1. reaction Cu(hfac)(cod)* → Cu(hfac)* + cod* on Al-terminated θ-CuAl2(001) precovered with 3.8 C2H5 per nm², 1.83 nm² cell, cod: 1,5-cyclooctadiene, hfac: hexafluoroacetylacetonate: harmonic transition-state theory on r2SCAN+rVV10//rev-vdW-DF2 (remark: the same calculation in rev-vdW-DF2 missed its lab check on clean surfaces' barriers; the layer rearranges into a higher form than its reference, and a lower one may exist; an adsorbed state may be short-lived; it may split as it lands; the surface itself rearranges; may be too fast, as any rise to the separated fragments isn't counted; further bonds break past the saddle) log10(kf/s⁻¹) at 200 °C 4.9, log10(kf/s⁻¹) at 300 °C 6.5, log10(kf/s⁻¹) at 400 °C 7.6